Q: What does PBEsol give for monoclinic Ni<sub>3</sub>Ir<sub>2</sub>Co<sub>4</sub> [C2/m, no. 12]?
A: The mixing enthalpy with respect to P-3m1 Ir<sub>2</sub>Ni and P-3m1 Co<sub>2</sub>Ni is 27.98 meV atom⁻¹, the Poisson's ratio (Hill) is 0.241, the isotropic aggregate V<sub>P</sub> is 5.347 km/s, the aggregate shear-wave velocity V<sub>S</sub> is 3.121 km/s and the elastic Debye temperature θ<sub>D</sub> is 460.1 K.